Relaxed structures from a DFT study of Al on Si's site in a stack of amorphous HfO2 and amorphous SiO2 between TiN(001) electrodes with 1.7 more O per nm²

They can include metastable forms and reference structures, such as a clean host or a free molecule. Learned potentials proposed many of the starting structures, and made any amorphous part.

A periodic cell (AlHf35N65O122Si23Ti65), relaxed in r2SCAN:
311
Lattice="10.79 0 0 0 10.79 0 -0.2897 2.055 31.5144" pbc="T T T"
N 6.367 0.308 0.045
N 3.912 1.954 0.039
N 5.518 4.428 0.009
N 0.547 7.731 0.002
N 8.842 9.42 0.038
N 2.219 10.228 0.029
N 8.039 2.755 0.099
Ti 3.469 4.024 0.127
N 9.683 5.286 0.07
Ti 0.987 5.703 0.124
Ti 5.098 6.504 0.127
N 7.167 6.891 0.067
Ti 2.629 8.152 0.128
N 4.667 8.563 0.054
Ti 4.291 10.644 0.062
Ti 5.943 2.341 0.153
Ti 6.398 0.277 2.136
N 8.458 0.699 2.092
Ti 10.53 1.108 2.07
N 1.794 1.525 2.071
Ti 3.844 1.916 2.119
N 5.961 2.351 2.115
Ti 8.093 2.763 2.111
N 10.111 3.187 2.079
Ti 1.355 3.552 2.118
N 3.46 4.012 2.105
Ti 5.578 4.436 2.147
N 7.614 4.836 2.095
Ti 9.652 5.258 2.111
N 0.961 5.676 2.094
Ti 3.038 6.088 2.111
N 5.126 6.509 2.106
Ti 7.231 6.931 2.115
N 9.268 7.342 2.084
Ti 0.503 7.78 2.125
N 2.617 8.173 2.1
Ti 4.726 8.6 2.139
N 6.793 8.998 2.084
Ti 8.86 9.422 2.105
N 0.135 9.836 2.065
Ti 2.187 10.281 2.103
N 4.294 10.657 2.108
N 6.38 0.276 4.231
N 10.523 1.116 4.221
N 3.871 1.94 4.237
Ti 5.959 2.345 4.208
N 8.035 2.768 4.232
N 1.382 3.598 4.215
Ti 3.454 4.016 4.207
N 5.544 4.43 4.224
N 9.685 5.261 4.216
Ti 0.979 5.687 4.192
N 3.048 6.094 4.226
Ti 5.118 6.508 4.208
N 7.208 6.919 4.23
N 0.557 7.761 4.21
Ti 2.63 8.17 4.215
N 4.722 8.583 4.227
Ti 6.804 9.006 4.21
N 8.864 9.413 4.21
Ti 0.141 9.836 4.24
N 2.216 10.251 4.238
Ti 4.296 10.662 4.232
Ti 8.45 0.702 4.282
Ti 1.805 1.524 4.275
Ti 10.1 3.179 4.268
Ti 7.624 4.837 4.257
Ti 9.276 7.335 4.258
N 5.955 2.348 6.329
Ti 1.359 3.609 6.322
N 3.456 4.023 6.306
Ti 5.549 4.438 6.299
Ti 9.682 5.264 6.308
N 0.972 5.687 6.328
N 5.138 6.508 6.308
Ti 0.559 7.763 6.3
N 2.649 8.174 6.317
Ti 4.751 8.58 6.309
Ti 8.869 9.402 6.316
Ti 6.385 11.044 6.325
N 8.451 0.694 6.362
Ti 10.528 1.102 6.356
N 1.798 1.531 6.358
Ti 3.872 1.954 6.384
Ti 8.021 2.775 6.362
N 10.093 3.183 6.375
N 7.617 4.842 6.36
Ti 3.072 6.098 6.36
Ti 7.2 6.919 6.359
N 9.283 7.332 6.367
N 6.808 8.994 6.381
N 0.15 9.829 6.36
Ti 2.222 10.243 6.377
N 4.303 10.655 6.351
N 5.525 4.433 8.347
Ti 8.415 0.657 8.429
Ti 1.757 1.581 8.413
Ti 5.94 2.368 8.407
Ti 10.101 3.241 8.425
N 1.351 3.643 8.426
Ti 3.443 4.046 8.354
N 9.699 5.252 8.397
Ti 0.929 5.715 8.415
Ti 5.18 6.524 8.374
N 0.575 7.759 8.406
Ti 2.662 8.169 8.384
N 4.778 8.596 8.372
N 8.884 9.399 8.396
Ti 0.122 9.762 8.438
Ti 4.372 10.59 8.362
N 6.37 11.052 8.446
N 10.528 1.11 8.534
N 3.862 1.938 8.501
Ti 7.61 4.794 8.453
N 3.075 6.1 8.479
N 7.226 6.913 8.539
Ti 9.326 7.316 8.462
N 8.018 2.759 8.581
Ti 6.842 9.049 8.592
N 2.265 10.242 8.647
O 8.478 0.7 10.447
O 5.853 2.473 10.432
O 2.95 8.103 10.366
O 0.201 9.881 10.433
O 1.685 1.91 10.516
O 3.138 4.041 10.531
O 7.575 4.769 10.479
O 1.057 5.847 10.513
O 5.209 6.47 10.478
O 9.217 7.112 10.512
O 10.088 3.058 10.643
O 7.125 8.91 10.61
Hf 3.864 2.092 10.662
Hf 3.275 6.144 10.656
Hf 7.183 6.791 10.792
Hf 10.601 0.997 11.003
Hf 7.772 2.756 10.959
Hf 2.185 9.819 10.998
O 3.973 10.856 11.175
Hf 1.022 3.968 11.332
Hf 10.526 7.145 11.983
Hf 7.907 10.189 12.082
O 1.453 8.242 12.292
O 1.337 11.132 12.411
O 6.838 1.21 12.517
O 9.436 1.068 12.611
O 10.595 5.12 12.589
O 2.801 5.639 12.584
O 3.955 2.196 12.67
O 9.352 8.82 12.721
O 8.055 3.51 12.849
O 7.082 6.69 12.867
O 6.086 9.549 13.006
O 5.238 4.489 13.191
O 1.53 3.195 13.285
Hf 4.977 11.31 13.291
Hf 2.219 7.203 13.845
Hf 3.473 4.023 13.896
Hf 6.992 4.835 13.936
Hf 8.252 1.835 14.118
O -0.078 7.14 14.077
Hf 1.846 1.149 14.198
O 4.118 7.732 14.166
Hf 6.114 7.947 14.242
O 3.335 10.465 14.345
O 8.246 10.482 14.334
Hf -0.086 4.596 14.602
O 10.039 2.719 14.762
Hf 9.882 8.973 14.768
O 1.898 5.499 14.943
O 0.282 10.696 14.857
O 3.582 2.186 14.988
O 5.944 11.705 15.03
O 8.819 5.331 15.104
O 6.965 3.294 15.352
O 6.358 6.194 15.43
O 7.95 8.233 15.399
O 1.696 8.355 15.453
O 4.32 4.401 15.723
O 5.559 9.175 15.869
Hf 3.519 9.164 16.04
O 8.391 1.403 16.164
O 1.462 1.818 16.205
Hf 7.215 10.414 16.212
Hf 5.119 2.487 16.251
Hf 10.394 11.819 16.488
O 0.207 5.005 16.643
Hf 8.309 6.557 16.622
O 10.116 7.569 16.722
O 9.355 9.975 16.713
Hf 1.318 6.73 16.85
O 3.444 7.145 16.802
Hf 4.924 5.805 16.989
O 3.016 10.42 17.436
O 6.421 1.269 17.538
Hf 7.945 2.995 17.47
O 9.96 2.732 17.588
O 6.062 3.983 17.664
O 6.571 6.798 17.827
O 3.979 2.423 17.946
Hf 2.184 1.484 18.081
O 8.655 4.973 18.109
O 1.267 8.395 18.13
O 0.453 11.03 18.142
O 7.183 9.757 18.167
Hf 10.138 9.089 18.42
Hf 0.042 4.26 18.561
O 3.949 5.156 18.614
O 1.344 5.862 18.729
O 4.408 8.772 18.866
O 1.475 3.064 19.091
O 8.796 7.584 19.114
Hf 6.22 8.277 19.194
O 7.979 2.286 19.301
Hf 5.06 3.626 19.427
Hf 2.515 9.246 19.444
Hf 7.106 11.37 19.442
O 9.043 10.479 19.904
Hf 8.195 5.839 20.011
O 2.763 11.334 19.963
O 5.297 1.532 20.124
O 6.723 4.42 20.276
Hf 2.734 5.816 20.255
O 0.422 9.311 20.291
O 9.974 4.774 20.498
O 6.307 6.892 20.585
O 2.798 7.693 20.613
O 6.54 9.686 20.732
Si 3.976 11.787 20.944
O 4.352 4.794 20.99
Si 10.066 10.105 21.127
O 1.506 5.126 21.605
Al 5.933 5.466 21.596
O 4.293 10.404 21.713
Si 0.061 4.554 21.926
O -0.059 11.314 21.931
O 3.699 2.236 21.953
O 7.954 5.824 22.059
Si 5.816 10.002 22.14
O 9.287 9.165 22.204
O 0.134 3.003 22.325
O 6.601 11.347 22.6
Si 0.39 1.598 23.035
O 10.173 5.291 23.187
O 5.607 5.305 23.262
O 5.69 8.903 23.315
Si 8.695 5.867 23.502
O 1.93 12.122 23.461
Si 3.361 2.047 23.558
O 0.564 8.414 23.61
O 6.56 2.924 23.728
Si 9.74 8.668 23.687
O 3.14 9.223 23.984
Si 6.207 12.174 23.951
O 8.883 7.367 24.06
O 4.594 11.96 24.164
Si 6.352 4.425 24.349
O 10.365 12.187 24.416
O 3.262 3.353 24.496
Si 4.587 8.675 24.491
O 7.847 5.023 24.592
Si 1.703 8.892 24.665
O 9.472 9.773 24.837
O 4.338 7.119 24.862
O 7.037 11.487 25.113
O 1.18 10.234 25.381
Si 10.491 10.9 25.411
O 5.436 4.296 25.689
O 1.925 7.711 25.757
Si 3.849 4.004 25.875
O 5.036 9.329 25.913
Si 3.272 6.877 26.08
O 2.968 5.323 26.165
Si 7.123 11.62 26.718
O 10.222 11.333 26.917
O 7.859 2.236 26.988
O 3.652 3.146 27.213
O 7.835 10.251 27.2
O 5.594 11.807 27.244
O 3.936 7.473 27.445
Si 4.862 8.809 27.462
O 8.221 4.83 27.597
O 8.633 7.529 27.601
O 1.676 12.374 27.712
O 10.183 3.003 27.823
Si 8.588 3.29 27.975
Si 0.079 12.333 28.015
Si 7.864 8.904 28.114
O 6.273 8.51 28.16
Si 2.763 2.549 28.415
O 4.136 9.962 28.365
Si 8.521 6.153 28.513
Si 4.977 11.34 28.658
O 3.905 12.451 29.275
O 2.002 3.526 29.427
O 9.79 5.686 29.435
O 8.1 2.946 29.478
O 8.643 9.286 29.479
O -0.169 11.787 29.494
O 7.324 6.52 29.552
O 6.236 11.105 29.6
Ti 9.872 5.295 31.247
Ti 8.139 2.79 31.284
Ti 1.571 3.591 31.278
Ti 8.937 9.361 31.274
Ti -0.16 11.851 31.324
Ti 7.269 6.86 31.354
Ti 6.495 11.08 31.445
N 10.254 3.202 31.505
N 1.112 5.657 31.498
N 2.753 8.146 31.478

A periodic cell (Hf35N65O122Si24Ti65), relaxed in r2SCAN:
311
Lattice="10.79 0 0 0 10.79 0 -0.2897 2.055 31.5144" pbc="T T T"
N 6.37 0.321 0.044
N 3.917 1.968 0.041
N 5.521 4.442 0.01
N 0.552 7.747 0.001
N 4.671 8.577 0.046
N 8.848 9.437 0.035
N 2.227 10.247 0.026
N 8.042 2.769 0.101
Ti 3.472 4.038 0.131
N 9.685 5.3 0.069
Ti 0.989 5.716 0.126
Ti 5.103 6.517 0.13
N 7.17 6.906 0.062
Ti 2.631 8.166 0.129
Ti 4.296 10.659 0.067
Ti 5.947 2.355 0.157
Ti 6.398 0.288 2.136
N 8.459 0.711 2.092
Ti 10.533 1.122 2.071
N 1.796 1.538 2.072
Ti 3.846 1.928 2.121
N 5.962 2.363 2.119
Ti 8.094 2.773 2.112
N 10.112 3.199 2.078
Ti 1.356 3.562 2.119
N 3.461 4.024 2.107
N 7.615 4.849 2.096
Ti 9.652 5.27 2.115
N 0.962 5.688 2.095
Ti 3.039 6.101 2.112
N 5.127 6.521 2.107
Ti 7.23 6.944 2.112
N 9.269 7.354 2.082
Ti 0.506 7.794 2.126
N 2.619 8.186 2.102
Ti 4.726 8.612 2.139
N 6.794 9.009 2.085
Ti 8.861 9.434 2.104
N 0.137 9.849 2.065
Ti 2.19 10.294 2.102
N 4.296 10.669 2.109
Ti 5.58 4.448 2.151
N 6.379 0.285 4.232
N 10.522 1.125 4.225
N 3.869 1.95 4.242
Ti 5.957 2.353 4.21
N 8.033 2.777 4.238
N 1.379 3.607 4.218
Ti 3.451 4.024 4.21
N 5.542 4.439 4.227
N 9.683 5.271 4.217
Ti 0.978 5.695 4.196
N 3.046 6.103 4.23
Ti 5.116 6.517 4.203
N 7.205 6.928 4.232
N 0.555 7.771 4.211
Ti 2.627 8.179 4.215
N 4.719 8.593 4.227
Ti 6.802 9.014 4.216
N 8.863 9.423 4.21
Ti 0.141 9.848 4.243
N 2.214 10.26 4.242
Ti 4.293 10.673 4.231
Ti 8.447 0.711 4.283
Ti 1.804 1.534 4.279
Ti 10.099 3.188 4.27
Ti 7.621 4.847 4.259
Ti 9.274 7.345 4.254
N 5.949 2.355 6.331
Ti 1.354 3.615 6.327
N 3.45 4.029 6.309
Ti 5.542 4.442 6.3
Ti 9.677 5.271 6.307
N 0.967 5.693 6.329
N 5.132 6.513 6.308
Ti 0.558 7.77 6.302
N 2.644 8.181 6.317
Ti 4.74 8.584 6.307
Ti 8.87 9.41 6.315
Ti 6.38 11.054 6.328
N 8.445 0.7 6.364
Ti 10.521 1.108 6.36
N 1.792 1.537 6.362
Ti 3.868 1.96 6.395
Ti 8.014 2.783 6.377
N 10.088 3.19 6.376
N 7.61 4.848 6.357
Ti 3.069 6.106 6.367
Ti 7.19 6.92 6.371
N 9.278 7.339 6.364
N 6.802 9.001 6.378
N 0.145 9.836 6.359
Ti 2.215 10.249 6.388
N 4.298 10.661 6.35
Ti 8.404 0.656 8.427
Ti 1.747 1.589 8.416
Ti 5.924 2.368 8.408
Ti 10.093 3.245 8.42
N 1.341 3.647 8.444
Ti 3.437 4.045 8.355
N 5.516 4.437 8.354
Ti 7.599 4.807 8.441
N 9.69 5.257 8.398
Ti 0.918 5.719 8.408
Ti 5.166 6.524 8.375
N 0.569 7.763 8.412
Ti 2.66 8.172 8.383
N 4.766 8.598 8.375
N 8.878 9.403 8.399
Ti 0.111 9.764 8.435
Ti 4.37 10.594 8.358
N 10.518 1.113 8.548
N 3.849 1.938 8.513
N 3.065 6.103 8.483
N 7.218 6.917 8.545
Ti 9.322 7.323 8.452
Ti 6.831 9.047 8.542
N 6.36 11.059 8.452
N 8.006 2.764 8.596
N 2.261 10.246 8.677
O 2.946 8.103 10.385
O 0.179 9.875 10.443
O 8.467 0.702 10.46
O 1.665 1.915 10.538
O 5.831 2.478 10.461
O 7.572 4.779 10.497
O 1.038 5.845 10.531
O 5.195 6.466 10.499
O 9.211 7.115 10.514
O 3.127 4.037 10.552
Hf 3.263 6.141 10.64
O 7.114 8.913 10.62
Hf 3.848 2.096 10.663
O 10.071 3.054 10.66
Hf 7.168 6.804 10.761
Hf 7.758 2.784 10.906
Hf 10.581 0.988 10.995
Hf 2.173 9.818 10.969
O 3.975 10.85 11.226
Hf 1.01 3.953 11.308
Hf 10.513 7.114 11.97
Hf 7.889 10.164 12.053
O 1.425 8.232 12.294
O 1.332 11.122 12.414
O 6.811 1.159 12.534
O 9.437 1.009 12.637
O 10.575 5.101 12.595
O 2.808 5.631 12.599
O 3.892 2.173 12.701
O 9.327 8.795 12.721
O 8.043 3.464 12.856
O 7.06 6.653 12.881
O 6.058 9.498 13.008
O 5.232 4.437 13.227
Hf 4.954 11.263 13.231
O 1.486 3.199 13.317
Hf 2.198 7.186 13.823
Hf 3.448 4.008 13.903
Hf 6.996 4.807 13.919
Hf 8.243 1.781 14.095
O -0.099 7.127 14.095
Hf 1.829 1.129 14.182
O 4.095 7.706 14.208
Hf 6.101 7.912 14.234
O 8.207 10.432 14.348
O 3.32 10.45 14.359
Hf -0.079 4.529 14.577
Hf 9.841 8.948 14.73
O 10.028 2.663 14.793
O 0.267 10.654 14.856
O 3.532 2.187 15.024
O 1.879 5.49 14.95
O 5.894 11.659 15.033
O 8.807 5.272 15.116
O 6.946 3.265 15.378
O 7.936 8.177 15.402
O 6.346 6.153 15.464
O 1.685 8.315 15.465
O 4.304 4.381 15.749
O 5.546 9.118 15.893
Hf 3.505 9.138 16.011
O 8.374 1.357 16.156
O 1.436 1.776 16.226
Hf 5.107 2.448 16.21
Hf 7.179 10.377 16.213
Hf 10.372 11.758 16.478
O 0.213 4.914 16.63
Hf 8.259 6.494 16.607
O 9.336 9.924 16.727
Hf 1.269 6.695 16.814
O 10.059 7.482 16.807
O 3.415 7.125 16.863
Hf 4.894 5.797 16.992
Hf 7.93 2.959 17.436
O 6.417 1.23 17.534
O 3.007 10.365 17.454
O 9.918 2.626 17.664
O 6.067 3.965 17.691
O 6.551 6.734 17.914
O 3.985 2.374 17.952
Hf 2.158 1.435 18.076
O 8.667 4.935 18.126
O 1.226 8.359 18.119
O 0.451 10.976 18.148
O 7.155 9.71 18.189
Hf 10.112 9.042 18.429
Hf 0.026 4.192 18.528
O 3.956 5.081 18.637
O 1.284 5.837 18.711
O 4.432 8.788 18.925
O 1.496 3.042 19.079
O 8.737 7.579 19.25
O 7.805 2.36 19.323
Hf 5.062 3.51 19.345
Hf 6.213 8.24 19.252
Hf 2.492 9.23 19.397
Hf 7.105 11.344 19.448
O 9.034 10.513 19.922
O 2.744 11.291 19.98
O 5.278 1.47 20.114
Hf 8.281 5.804 20.066
Hf 2.662 5.801 20.182
O 0.395 9.283 20.287
O 6.656 4.487 20.463
O 9.995 4.693 20.504
O 2.761 7.657 20.552
O 5.998 6.869 20.742
O 6.577 9.653 20.757
O 4.281 4.732 21.009
Si 3.964 11.736 20.951
Si 10.061 10.095 21.134
Si 5.689 5.437 21.433
O 1.509 5.159 21.608
O 4.322 10.379 21.739
O 3.707 2.214 21.934
Si 0.101 4.507 21.935
O -0.038 11.286 21.939
O 8.227 6.144 21.997
O 9.293 9.171 22.234
Si 5.854 10.001 22.156
O 0.265 2.956 22.278
O 6.633 11.363 22.578
Si 0.452 1.563 23.03
O 5.735 5.351 23.022
O 10.205 5.164 23.232
O 5.763 8.918 23.341
O 1.987 12.038 23.447
Si 3.383 2.028 23.543
Si 8.815 5.951 23.488
O 6.588 2.964 23.624
O 0.657 8.541 23.578
Si 9.827 8.726 23.707
Si 6.256 12.21 23.922
O 3.219 9.291 24.018
Si 6.388 4.463 24.215
O 9.097 7.376 24.166
O 4.648 12.005 24.161
O 3.233 3.354 24.446
O 10.437 12.225 24.421
O 7.834 5.119 24.476
Si 4.651 8.695 24.506
Si 1.773 8.969 24.678
O 4.375 7.129 24.827
O 9.533 9.83 24.845
O 7.094 11.562 25.094
O 1.236 10.282 25.435
Si 10.546 10.95 25.441
O 5.404 4.387 25.495
O 1.97 7.753 25.733
Si 3.841 4.031 25.808
O 5.113 9.323 25.924
O 2.963 5.35 26.099
Si 3.304 6.9 26.053
Si 7.154 11.646 26.713
O 10.242 11.392 26.93
O 7.876 2.266 26.994
O 3.708 3.194 27.165
O 7.854 10.264 27.176
O 5.616 11.814 27.217
O 3.979 7.472 27.419
Si 4.901 8.816 27.475
O 8.22 4.859 27.589
O 8.649 7.551 27.606
O 1.698 12.457 27.664
O 10.194 3.055 27.832
Si 8.597 3.324 27.989
Si 0.111 12.396 28.024
Si 7.892 8.932 28.123
O 6.301 8.533 28.187
O 4.152 9.977 28.342
Si 2.803 2.603 28.383
Si 8.528 6.175 28.52
Si 4.995 11.358 28.639
O 3.927 12.48 29.232
O 2.049 3.57 29.406
O 9.795 5.695 29.435
O 8.102 2.97 29.482
O 8.669 9.325 29.477
O -0.117 11.828 29.493
O 7.329 6.538 29.552
O 6.247 11.128 29.587
Ti 8.141 2.801 31.294
Ti 1.587 3.608 31.273
Ti 9.875 5.305 31.256
Ti 8.944 9.38 31.286
Ti -0.15 11.873 31.332
Ti 7.275 6.875 31.36
Ti 6.496 11.094 31.444
N 10.26 3.217 31.504
N 1.117 5.671 31.498
N 2.755 8.159 31.478

A periodic cell (AlHf35N65O122Si23Ti65), relaxed in HSE06:
311
Lattice="10.79 0 0 0 10.79 0 -0.2897 2.055 31.5144" pbc="T T T"
N 10.54 1.145 0.037
N 1.402 3.591 0.034
N 5.513 4.439 0.046
N 6.353 0.305 0.07
N 3.893 1.951 0.06
N 8.034 2.773 0.136
N 9.674 5.295 0.118
N 7.164 6.87 0.13
N 0.538 7.736 0.052
N 4.644 8.563 0.1
N 8.842 9.425 0.068
N 2.223 10.244 0.092
Ti 4.295 10.635 0.104
Ti 5.926 2.314 0.203
Ti 3.449 4.046 0.169
Ti 1.016 5.713 0.174
Ti 5.041 6.511 0.173
Ti 2.612 8.133 0.174
N 8.445 0.705 2.118
Ti 10.538 1.095 2.109
N 1.787 1.531 2.098
Ti 3.834 1.922 2.134
N 5.954 2.357 2.144
Ti 8.093 2.764 2.123
N 10.103 3.191 2.088
N 3.453 4.01 2.131
N 7.608 4.828 2.114
N 0.95 5.676 2.121
Ti 3.041 6.079 2.098
N 5.121 6.512 2.133
Ti 7.218 6.917 2.119
N 9.264 7.348 2.101
N 2.605 8.177 2.122
N 6.783 9.003 2.09
N 0.123 9.836 2.073
Ti 2.177 10.31 2.138
N 4.293 10.657 2.127
Ti 6.386 0.306 2.162
Ti 1.337 3.522 2.163
Ti 5.599 4.441 2.188
Ti 9.608 5.271 2.15
Ti 0.491 7.808 2.176
Ti 4.74 8.597 2.181
Ti 8.835 9.41 2.155
N 10.512 1.123 4.23
Ti 5.94 2.308 4.182
N 8.027 2.777 4.233
N 1.38 3.597 4.214
Ti 3.443 4.043 4.212
N 5.526 4.432 4.233
N 9.679 5.253 4.213
Ti 1.009 5.707 4.199
N 3.047 6.1 4.241
Ti 5.071 6.53 4.205
N 7.201 6.918 4.232
N 0.537 7.763 4.206
Ti 2.592 8.143 4.239
N 4.708 8.587 4.231
Ti 6.818 9.039 4.202
N 8.861 9.416 4.217
Ti 0.104 9.824 4.24
N 2.207 10.255 4.241
N 6.374 11.058 4.238
Ti 8.392 0.729 4.323
Ti 1.832 1.529 4.303
N 3.858 1.944 4.251
Ti 10.098 3.199 4.281
Ti 7.592 4.806 4.289
Ti 9.296 7.303 4.29
Ti 4.333 10.663 4.257
Ti 10.55 1.087 6.339
N 5.948 2.347 6.326
Ti 1.332 3.576 6.289
N 3.449 4.027 6.294
Ti 5.569 4.463 6.271
Ti 9.637 5.278 6.269
N 0.965 5.691 6.324
N 5.125 6.509 6.289
Ti 0.565 7.791 6.254
N 2.645 8.177 6.313
Ti 4.757 8.562 6.278
Ti 8.845 9.381 6.285
Ti 2.208 10.286 6.346
N 4.291 10.656 6.344
Ti 6.364 11.047 6.312
N 8.444 0.689 6.353
N 1.791 1.544 6.351
Ti 3.836 1.978 6.399
Ti 8.021 2.784 6.369
N 10.078 3.187 6.379
N 7.61 4.846 6.364
Ti 3.117 6.084 6.385
Ti 7.15 6.907 6.372
N 9.271 7.331 6.372
N 6.801 9.002 6.382
N 0.136 9.826 6.372
Ti 3.444 4.062 8.329
N 5.511 4.438 8.326
Ti 2.613 8.168 8.347
N 4.775 8.601 8.341
Ti 4.402 10.586 8.321
Ti 8.366 0.695 8.387
Ti 1.771 1.581 8.377
Ti 5.919 2.34 8.395
Ti 10.11 3.283 8.391
N 1.348 3.642 8.398
Ti 7.583 4.753 8.419
N 9.688 5.246 8.376
Ti 0.936 5.723 8.38
Ti 5.153 6.552 8.35
Ti 9.348 7.279 8.425
N 0.565 7.772 8.386
N 8.882 9.401 8.368
Ti 0.056 9.747 8.422
N 6.362 11.056 8.439
N 10.533 1.108 8.505
N 3.855 1.938 8.49
N 3.062 6.114 8.462
N 7.22 6.918 8.513
N 8.013 2.764 8.573
Ti 6.856 9.08 8.6
N 2.264 10.248 8.605
O 2.931 8.114 10.312
O 8.473 0.706 10.411
O 5.846 2.467 10.404
O 7.562 4.768 10.444
O 0.202 9.887 10.384
O 1.676 1.921 10.486
O 3.131 4.052 10.51
O 1.052 5.845 10.477
O 5.2 6.492 10.456
O 9.216 7.113 10.476
Hf 3.848 2.099 10.638
O 10.09 3.068 10.607
Hf 3.268 6.156 10.62
O 7.122 8.919 10.558
Hf 7.176 6.779 10.743
Hf 10.593 1.008 10.945
Hf 7.763 2.758 10.927
Hf 2.184 9.83 10.96
O 3.963 10.862 11.146
Hf 1.023 3.974 11.305
Hf 10.521 7.156 11.953
Hf 7.908 10.202 12.054
O 1.456 8.239 12.251
O 1.328 11.137 12.37
O 6.84 1.211 12.495
O 9.426 1.065 12.564
O 3.952 2.188 12.649
O 10.609 5.137 12.569
O 2.818 5.659 12.561
O 9.341 8.823 12.689
O 8.049 3.512 12.822
O 7.069 6.689 12.836
O 6.089 9.553 12.971
O 5.247 4.476 13.179
O 1.54 3.206 13.252
Hf 4.984 11.313 13.266
Hf 2.212 7.209 13.817
Hf 3.476 4.031 13.872
Hf 6.994 4.842 13.917
O -0.07 7.168 14.044
Hf 8.271 1.842 14.082
Hf 1.843 1.156 14.161
O 4.113 7.754 14.156
Hf 6.118 7.952 14.215
O 3.332 10.484 14.321
O 8.24 10.487 14.306
Hf -0.087 4.609 14.583
O 10.057 2.724 14.722
Hf 9.864 8.985 14.736
O 0.27 10.7 14.823
O 1.894 5.511 14.917
O 3.573 2.212 14.965
O 5.932 11.714 15.012
O 8.822 5.341 15.085
O 6.977 3.296 15.331
O 6.36 6.203 15.407
O 7.951 8.234 15.371
O 1.711 8.35 15.439
O 4.328 4.414 15.701
O 5.567 9.186 15.838
Hf 3.528 9.162 15.999
O 8.402 1.407 16.125
O 1.479 1.775 16.186
Hf 5.119 2.503 16.223
Hf 7.214 10.433 16.196
Hf 10.402 11.812 16.465
O 0.213 5.013 16.623
Hf 8.312 6.569 16.608
O 10.117 7.578 16.706
O 9.349 9.979 16.695
Hf 1.323 6.738 16.838
O 3.454 7.159 16.798
Hf 4.931 5.813 16.973
Hf 7.948 2.991 17.437
O 3.028 10.375 17.442
O 6.441 1.287 17.515
O 9.961 2.733 17.546
O 6.067 3.986 17.637
O 6.571 6.814 17.802
O 3.992 2.411 17.926
Hf 2.204 1.453 18.064
O 8.662 4.973 18.09
O 1.26 8.379 18.13
O 0.455 11.017 18.118
O 7.179 9.777 18.159
Hf 10.145 9.095 18.41
Hf 0.052 4.246 18.533
O 3.967 5.156 18.601
O 1.359 5.837 18.707
O 4.442 8.763 18.918
O 1.471 3.033 19.046
O 8.785 7.581 19.093
Hf 6.258 8.277 19.204
O 7.997 2.282 19.271
Hf 5.075 3.624 19.402
Hf 2.535 9.226 19.43
Hf 7.119 11.379 19.436
O 9.054 10.48 19.911
Hf 8.207 5.823 19.997
O 2.793 11.319 19.953
O 5.309 1.539 20.128
Hf 2.741 5.795 20.242
O 6.737 4.407 20.255
O 0.428 9.312 20.275
O 9.986 4.762 20.479
O 6.345 6.872 20.575
O 2.782 7.668 20.596
O 6.558 9.698 20.747
Si 3.99 11.783 20.947
O 4.372 4.786 20.969
Si 10.089 10.11 21.125
O 1.515 5.075 21.581
Al 5.957 5.444 21.587
O 4.313 10.409 21.722
Si 0.061 4.539 21.913
O -0.011 11.309 21.922
O 3.697 2.221 21.961
O 7.957 5.787 22.05
O 9.326 9.181 22.219
Si 5.83 10.004 22.155
O 0.094 2.994 22.338
O 6.616 11.333 22.643
Si 0.389 1.596 23.044
O 10.183 5.302 23.163
O 5.618 5.277 23.25
O 5.687 8.898 23.322
Si 8.7 5.858 23.487
O 1.927 12.158 23.489
Si 3.37 2.052 23.569
O 0.575 8.388 23.64
Si 9.756 8.66 23.697
O 6.578 2.911 23.759
O 8.879 7.364 24.031
O 3.143 9.205 23.998
Si 6.215 12.166 23.986
O 4.6 11.965 24.176
Si 6.362 4.418 24.352
O 10.36 12.152 24.415
O 3.283 3.353 24.513
Si 4.591 8.665 24.5
O 7.856 5.024 24.585
Si 1.713 8.875 24.686
O 4.346 7.111 24.873
O 9.491 9.747 24.863
O 7.035 11.493 25.163
O 1.193 10.222 25.391
Si 10.505 10.883 25.428
O 5.445 4.3 25.695
O 1.942 7.705 25.784
Si 3.863 4 25.893
O 5.036 9.317 25.922
Si 3.289 6.87 26.096
O 2.982 5.319 26.183
Si 7.136 11.618 26.766
O 10.251 11.332 26.933
O 7.865 2.233 27.046
O 3.658 3.148 27.236
O 7.861 10.257 27.253
O 5.612 11.792 27.298
O 3.958 7.462 27.457
Si 4.876 8.801 27.471
O 8.246 4.831 27.653
O 8.659 7.529 27.663
O 1.683 12.375 27.745
O 10.186 2.987 27.871
Si 8.596 3.287 28.029
Si 0.09 12.322 28.048
O 6.29 8.505 28.16
Si 7.877 8.903 28.157
Si 2.774 2.547 28.441
O 4.147 9.944 28.38
Si 8.537 6.153 28.57
Si 4.976 11.319 28.698
O 3.906 12.438 29.3
O 8.103 2.954 29.53
O 2.012 3.513 29.461
O 9.791 5.69 29.51
O 8.63 9.278 29.538
O -0.15 11.779 29.535
O 7.326 6.524 29.591
O 6.215 11.08 29.661
Ti 8.128 2.794 31.326
Ti 1.607 3.597 31.303
Ti 9.874 5.299 31.312
Ti 8.955 9.34 31.317
Ti 7.238 6.842 31.375
Ti -0.206 11.858 31.355
N 2.747 8.151 31.459
Ti 6.508 11.128 31.488
